First-principles data

[r2SCAN+rVV10] α-cristobalite SiO2(101) with 4.9 single silanols per nm², band of the bend of OH bonded to Hf and Si (mixed with the Si-O stretch of OH bonded to Si; bend of OH bonded to Si; the higher in wavenumber of 2 such; 2 modes per cell) at the reacting site before the step Hf-O-H* + SiH(NMe2)3 → Hf-O-SiH(NMe2)2* + HNMe2 (earlier: HfCl4 binds at O-H and loses Cl as HCl, then H2O replaces the grafted group's Cl with OH, releasing HCl (three times)), 1.6 nm² cell: share of the named motion in the band = 36 %
[r2SCAN+rVV10] β-Si3N4(0001) with 6.0 NH2/nm² and 6.0 NH/nm², band of the bend of NH bonded to Mo and N (mixed with the motion of the slab's own bonds; the lower in wavenumber of 2 such; 2 modes per cell) at the reacting site after the step N-MoF5* + N2H4 → N-MoF4(NHNH2)* + HF (earlier: MoF6 binds at N-H and loses F as HF; one surface proton had also moved), computational cell 1.5 nm² in area (remark: the product may have lower forms; less sure, as it couples to atoms that were held): share of the named motion in the band = 34 %
[r2SCAN+rVV10] InGaZnO4 (amorphous, surface OH: 6.9 nm⁻²), band of the twist of SiH2 bonded to N and O (one mode per cell) at the reacting site before the step O-H* + O-SiH2(NEt2)* → (O)2SiH2* + HNEt2 (earlier: SiH2(NEt2)2 binds at O-H and loses NEt2 as HNEt2), computational cell 1.2 nm² in area (remark: one small patch, and a learned potential made the glass): share of the named motion in the band = 74 %
[r2SCAN+rVV10] Ir(111), with a quarter layer of O in fcc hollows (2×2), band of the bend of CH bonded to two C and Pt (mixed with the C-C stretch of CH bonded to two C and Pt; the 4th highest in wavenumber of 6 such; one mode per cell) at the reacting site after the step Pt(MeCp)Me3 → C9H15Pt* + H* (Pt(MeCp)Me3 dissociates at a C-H bond of the ring's methyl), 1.0 nm² cell (remark: the product may have lower forms): share of the named motion in the band = 52 %
[r2SCAN+rVV10] NH2/H-terminated Si(100)-(2×1) (one of each per dimer, all NH2 on the same side of the dimer row), band of the bend of NH bonded to two Si (the lower in wavenumber of 2 such; one mode per cell) at the reacting site after the step N-H* + SiMe3(NMe2) → N-SiMe3* + HNMe2, computational cell 1.2 nm² in area (remark: the product may have lower forms): share of the named motion in the band = 66 %
[r2SCAN+rVV10] hexagonal La2O3(0001) hydroxylated to 10.0 OH groups per nm², band of the bend of OH bonded to two La (mixed with the bend of OH bonded to three La; the 3rd highest in wavenumber of 3 such; one mode per cell) at the reacting site before the step O-H* + MoO2Cl2 → O-MoO2Cl* + HCl, computational cell 1.2 nm² in area (remark: one of several forms of this termination): share of the named motion in the band = 80 %
[r2SCAN+rVV10] clean Mo(110), band of the torsion of CH3 bonded to two Mo and Pt (mixed with the symmetric Mo-C stretch of CH3 bonded to two Mo and Pt; one mode per cell) at the reacting site after the step Pt(MeCp)Me3 → Pt(MeCp)Me2* + Me*, computational cell 1.1 nm² in area (remark: other bonds also changed, which the equation doesn't show; the product may have lower forms): share of the named motion in the band = 50 %
[r2SCAN+rVV10] clean Ru(0001), band of the in-plane vibration of H bonded to three Ru (mixed with the up-and-down vibration of H bonded to three Ru; the higher in wavenumber of 2 such; one mode per cell) at the reacting site before the step SiH3* → SiH2* + H* (earlier: SiH4 dissociates at its bond to H), computational cell 1.0 nm² in area (remark: other bonds also changed, which the equation doesn't show): share of the named motion in the band = 76 %
[r2SCAN+rVV10] H-saturated Ge(100)-2×1 (two H per dimer, one on each Ge), band of the skeletal bend at N bonded to two C and Hf (mixed with the skeletal bend at Hf bonded to Ge and three N; the higher in wavenumber of 2 such; one mode per cell) at the reacting site after the step Ge-H* + Hf(NEtMe)4 → Ge-Hf(NEtMe)3* + HNEtMe, computational cell 1.3 nm² in area (remark: the product may have lower forms): share of the named motion in the band = 41 %
[r2SCAN+rVV10] hydroxylated m-ZrO2(001) surface at a bridging OH coverage of 7.5 nm⁻², band of the bend of OH bonded to two Zr (mixed with the antisymmetric Zr-O stretch of OH bonded to two Zr; symmetric Zr-O stretch of OH bonded to two Zr; the 4th highest in wavenumber of 4 such; 5 modes per cell), computational cell 1.1 nm² in area (remark: less sure, as it couples to atoms that were held): share of the named motion in the band = 56 %
[r2SCAN+rVV10] hydroxylated m-HfO2(-111) (2.3 terminal OH and 2.3 μ-OH per nm²), band of the bend of OH bonded to Hf (one mode per cell) at the reacting site before the step O-H* + Si(nPr)Cl3 → O-Si(nPr)Cl2* + HCl, computational cell 1.3 nm² in area: share of the named motion in the band = 79 %
[r2SCAN+rVV10] clean Rh(111), band of the skeletal bend at C bonded to Ni and O (mixed with the skeletal bend at Ni bonded to three C and three Rh; 2 modes per cell) at the reacting site after the step Ni(CO)4 → Ni(CO)3* + CO*, computational cell 1.0 nm² in area (remark: the product may have lower forms): share of the named motion in the band = 38 %